Calculated properties

Formula; Symmetry; Functional; Volume [Å³ per atom]
CaNb3O8; Cm; r²SCAN; 14.4